- Au1 Mg1 Ni1 Y2 (#65): LAK (remark: doubtful: it includes the strain energy of another functional's geometry) energy of formation -0.49 eV/atom
- Ni1 Pd1 Si2 (#11): PBE energy of formation -0.50 eV/atom
- C2 Hf1 Si2 Sn1 (#156): PET-MAD-S 1.6 (machine-learned potential) energy of formation 0.11 eV/atom
- Ag1 As1 Br4 (#12): r2SCAN+D3(BJ) (remark: doubtful: it includes the strain energy of another functional's geometry) energy of formation -0.59 eV/atom
- Al9 Nb1 Ta1 Ti1 (#42): r2SCAN energy of formation -0.44 eV/atom
- I1 Mn1 P1 Zn1 (#156): PBE (remark: not the ground state) energy of formation -0.08 eV/atom
- As1 Ge1 Pd2 Sr1 (#107): r2SCAN energy of formation -0.81 eV/atom
- Mo2 Nb1 Re1 S8 (#44): MACE-MPA-0 (machine-learned potential) (remark: doubtful: it includes the strain energy of another functional's geometry) energy of formation -0.78 eV/atom
- Fe2 Ni3 Pt3 (#47): rev-vdW-DF2 (remark: doubtful: it includes the strain energy of another functional's geometry) energy of formation -0.16 eV/atom
- ordered In1.5Al0.5O3 (#8): revPBE (remark: doubtful: it includes the strain energy of another functional's geometry) energy of formation -1.62 eV/atom
- Fe1 O2 Zn1 (#123): LDA (remark: doubtful: it includes the strain energy of another functional's geometry) energy of formation -1.37 eV/atom
- Ag2ZnSiSe4 (I-4): PET-OMat-S (machine-learned potential) energy of formation -0.39 eV/atom